Formula; Case; Theory; Shortest Si–Ir bond length between adsorbate and surface [Å]; Shortest H–Ir bond length between adsorbate and surface [Å]; Shortest I–Ir bond length between adsorbate and surface [Å]; Longest Si–H bond in the adsorbed species [Å]; Silicon–iodine bond length in the adsorbate [Å]
SiH₂I adsorbed on an IrSi(011) slab (axes b < a < c), Si-terminated and precovered with 8.9 Cl per nm²; surface cell area 1.57 nm²; rev-vdW-DF2; 2.32; 1.69; 2.71; 1.84; 2.75